PtIn2, film with its surfaces parallel to the (101) planes, thickness ≈ 11 Å, Ga substituted for the outermost In
functional: HSE12
remark: doubtful
density of states N(E) averaged over approximately EF ± 0.2 eV: 0.358 states/eV per atom